## BaMg₂PNO₈ [P3]
hybrid DFT (HSE06) results
D_calc: 3.196 g/cm³
average nearest-neighbour interatomic distance: 1.611 Å
a: 5.145 Å
c: 8.135 Å
mean separation ⟨d⟩ between phosphorus and its 4 closest neighbors: 1.526 Å
mean separation ⟨d⟩ between nitrogen and its 4 closest neighbors: 1.366 Å

## Ba4PBr5 [Immm]
hybrid DFT (HSE06) results
D_calc: 4.051 g/cm³
average nearest-neighbour interatomic distance: 3.244 Å
a: 4.871 Å
b-axis length: 8.869 Å
c: 18.59 Å
mean separation ⟨d⟩ between barium and its 6 closest neighbors: 3.298 Å

## ScCu2AlGa2 [Cccm]
DFT (r2SCAN) results
D_calc: 6.109 g/cm³
average nearest-neighbour interatomic distance: 2.568 Å
a: 5.138 Å
b-axis length: 8.939 Å
c: 8.012 Å
mean separation ⟨d⟩ between aluminum and its 8 closest neighbors: 2.530 Å

## ZrCl₂I₂ [C2/c]
HSE06+D3 results
D_calc: 3.727 g/cm³
average nearest-neighbour interatomic distance: 2.542 Å
a: 13.33 Å
b-axis length: 7.899 Å
c: 7.039 Å
angle β between the conventional lattice vectors a and c: 90.09 °

## La₄Ag₂As₄SO [Cm]
hybrid DFT (HSE06) results
D_calc: 6.384 g/cm³
average nearest-neighbour interatomic distance: 2.558 Å
a: 16.04 Å
b-axis length: 4.447 Å
c: 11.28 Å
angle β between the conventional lattice vectors a and c: 133.7 °

## SrCaMg4Ag8 [P4/mmm]
DFT (r2SCAN) results
D_calc: 6.212 g/cm³
average nearest-neighbour interatomic distance: 2.845 Å
a: 7.167 Å
c: 5.661 Å
mean separation ⟨d⟩ between calcium and its 20 closest neighbors: 3.529 Å
mean separation ⟨d⟩ between strontium and its 20 closest neighbors: 3.551 Å

## NiPtBi3 [P21/m]
DFT (r2SCAN) results
D_calc: 12.44 g/cm³
average nearest-neighbour interatomic distance: 2.740 Å
a: 7.577 Å
b-axis length: 4.087 Å
c: 7.634 Å
angle β between the conventional lattice vectors a and c: 96.08 °

## Cd₃Zn₃S₂Te₄ [Pm]
DFT (r2SCAN) results
D_calc: 5.399 g/cm³
average nearest-neighbour interatomic distance: 2.541 Å
a: 7.451 Å
b-axis length: 4.310 Å
c: 10.61 Å
angle β between the conventional lattice vectors a and c: 90.19 °